Calculated properties

crystal & space group & method & remark & average volume per atom [Å^3/atom] \\
\hline
CsHg2TlTe3Se & P1 & PET-MAD-S 1.6+D3(BJ) (machine-learned potential) & - & 38.9 \\
MnNi$_5$ & P$\bar{6}$2m & PET-OMat-S (machine-learned potential) & - & 11.1 \\
MgPtIn & F$\bar{4}$3m & SevenNet-l3i5 (machine-learned potential) & - & 21.7 \\
Mn$_2$FePtNi$_4$ & Cmmm & PBEsol & doubtful: it relaxed to a cell whose proportions differ from the given one's by over 8% & 11.5 \\